Task: estimate the HSE06 result for Ba2Cu2S3 (C2/m).
Answer: clamped-ion dielectric permittivity ε(∞) 5.28, n 2.30, birefringence Δn 0.276, normal-incidence reflectance below the band gap 0.155 and electronic polarisability 24.9 Å³ per formula unit

Q: What does r2SCAN and r2SCAN+rVV10 give for antifluorite Rb2O (Fm-3m)?
A: The clamped-ion dielectric permittivity ε(∞) is 3.25, the ionic dielectric constant is 5.59, the n is 1.80, the birefringence Δn is 0.000, the normal-incidence reflectance below the band gap is 0.082 and the electronic polarisability is 7.66 Å³ per formula unit.

Q: What does r2SCAN+U and HSE06 give for Sr3Fe3TaSi2O14 (P321)?
A: The clamped-ion dielectric permittivity ε(∞) is 3.49, the ionic dielectric constant is 16.5, the n is 1.87, the birefringence Δn is 0.078, the normal-incidence reflectance below the band gap is 0.092 and the electronic polarisability is 33.5 Å³ per formula unit.

Task: estimate the r2SCAN and r2SCAN+rVV10 result for Bi3B5O12 (Pnma).
Answer: clamped-ion dielectric permittivity ε(∞) 3.83, ionic dielectric constant 9.92, n 1.96, birefringence Δn 0.114, normal-incidence reflectance below the band gap 0.105 and electronic polarisability 26.9 Å³ per formula unit

Task: estimate the HSE06 result for Sr2Mg3H10 (C2/m).
Answer: clamped-ion dielectric permittivity ε(∞) 3.95, n 1.99, birefringence Δn 0.022, normal-incidence reflectance below the band gap 0.109 and electronic polarisability 20.3 Å³ per formula unit

Q: What does r2SCAN and r2SCAN+rVV10 give for Ba5OSe4 (I4)?
A: The clamped-ion dielectric permittivity ε(∞) is 4.71, the ionic dielectric constant is 25.7, the n is 2.17, the birefringence Δn is 0.005, the normal-incidence reflectance below the band gap is 0.136 and the electronic polarisability is 43.9 Å³ per formula unit.

Q: What does r²SCAN give for Ca4SiN4 (P21/c)?
A: The clamped-ion dielectric permittivity ε(∞) is 5.24, the ionic dielectric constant is 9.79, the n is 2.29, the birefringence Δn is 0.072, the normal-incidence reflectance below the band gap is 0.154 and the electronic polarisability is 18.7 Å³ per formula unit.

Task: estimate the HSE06 result for YNbN2 (P63/mmc).
Answer: clamped-ion dielectric permittivity ε(∞) 17.3, n 4.16, birefringence Δn 0.717, normal-incidence reflectance below the band gap 0.375 and electronic polarisability 9.82 Å³ per formula unit

Q: What does HSE06 give for MgNH (P6/m)?
A: The clamped-ion dielectric permittivity ε(∞) is 2.91, the n is 1.70, the birefringence Δn is 0.048, the normal-incidence reflectance below the band gap is 0.068 and the electronic polarisability is 3.29 Å³ per formula unit.

Q: What does r2SCAN and r2SCAN+rVV10 give for BaSr2Te3 (Immm)?
A: The clamped-ion dielectric permittivity ε(∞) is 5.38, the ionic dielectric constant is 5.35, the n is 2.32, the birefringence Δn is 0.003, the normal-incidence reflectance below the band gap is 0.158 and the electronic polarisability is 33.3 Å³ per formula unit.

Task: estimate the r²SCAN result for Ba4HfO6 (R-3c).
Answer: clamped-ion dielectric permittivity ε(∞) 4.01, ionic dielectric constant 20.6, n 2.00, birefringence Δn 0.051, normal-incidence reflectance below the band gap 0.112 and electronic polarisability 24.1 Å³ per formula unit

Q: What does HSE06 give for NaHoS2 (R-3m)?
A: The clamped-ion dielectric permittivity ε(∞) is 4.65, the n is 2.16, the birefringence Δn is 0.242, the normal-incidence reflectance below the band gap is 0.134 and the electronic polarisability is 11.7 Å³ per formula unit.

Q: What does r²SCAN give for Ca2CuZn2As3 (P63/mmc)?
A: The clamped-ion dielectric permittivity ε(∞) is 11.4, the ionic dielectric constant is 7.66, the n is 3.38, the birefringence Δn is 0.253, the normal-incidence reflectance below the band gap is 0.296 and the electronic polarisability is 30.3 Å³ per formula unit.

Task: estimate the HSE06 result for CaY2RhO6 (P21/c).
Answer: clamped-ion dielectric permittivity ε(∞) 4.77, n 2.18, birefringence Δn 0.092, normal-incidence reflectance below the band gap 0.138 and electronic polarisability 16.7 Å³ per formula unit

Task: estimate the HSE06 result for Dy3BeCrS7 (P63).
Answer: clamped-ion dielectric permittivity ε(∞) 6.68, n 2.59, birefringence Δn 0.090, normal-incidence reflectance below the band gap 0.195 and electronic polarisability 37.1 Å³ per formula unit

Task: estimate the r²SCAN result for Bi2ScInO6 (R3).
Answer: clamped-ion dielectric permittivity ε(∞) 5.36, ionic dielectric constant 28.6, n 2.32, birefringence Δn 0.075, normal-incidence reflectance below the band gap 0.157 and electronic polarisability 20.0 Å³ per formula unit

Task: estimate the HSE06 result for Pr2O3 (Ia-3).
Answer: clamped-ion dielectric permittivity ε(∞) 3.74, n 1.93, birefringence Δn 0.000, normal-incidence reflectance below the band gap 0.101 and electronic polarisability 10.2 Å³ per formula unit

Task: estimate the HSE06 result for C14H8Ag2N8 (P-1).
Answer: clamped-ion dielectric permittivity ε(∞) 3.29, n 1.81, birefringence Δn 0.557, normal-incidence reflectance below the band gap 0.084 and electronic polarisability 35.8 Å³ per formula unit

Task: estimate the HSE06 result for LaSiO3F (P-62c).
Answer: clamped-ion dielectric permittivity ε(∞) 2.98, n 1.73, birefringence Δn 0.004, normal-incidence reflectance below the band gap 0.071 and electronic polarisability 7.48 Å³ per formula unit

Task: estimate the HSE06 result for MnPSe3 (R-3).
Answer: clamped-ion dielectric permittivity ε(∞) 6.69, n 2.59, birefringence Δn 0.551, normal-incidence reflectance below the band gap 0.196 and electronic polarisability 18.3 Å³ per formula unit

Q: What does r2SCAN+U and HSE06 give for MnTeO3 (Pnma)?
A: The clamped-ion dielectric permittivity ε(∞) is 4.48, the ionic dielectric constant is 12.5, the n is 2.12, the birefringence Δn is 0.137, the normal-incidence reflectance below the band gap is 0.128 and the electronic polarisability is 8.43 Å³ per formula unit.

Task: estimate the r²SCAN result for BaCuScS3 (Cmcm).
Answer: clamped-ion dielectric permittivity ε(∞) 6.88, ionic dielectric constant 10.6, n 2.62, birefringence Δn 0.276, normal-incidence reflectance below the band gap 0.201 and electronic polarisability 20.3 Å³ per formula unit

Q: What does r²SCAN give for LaAsO4 (I41/a)?
A: The clamped-ion dielectric permittivity ε(∞) is 3.73, the ionic dielectric constant is 10.8, the n is 1.93, the birefringence Δn is 0.016, the normal-incidence reflectance below the band gap is 0.101 and the electronic polarisability is 9.10 Å³ per formula unit.

Q: What does r2SCAN+rVV10 and HSE06 give for RbCeS2 (R-3m)?
A: The clamped-ion dielectric permittivity ε(∞) is 4.27, the ionic dielectric constant is 6.47, the n is 2.07, the birefringence Δn is 0.216, the normal-incidence reflectance below the band gap is 0.121 and the electronic polarisability is 14.7 Å³ per formula unit.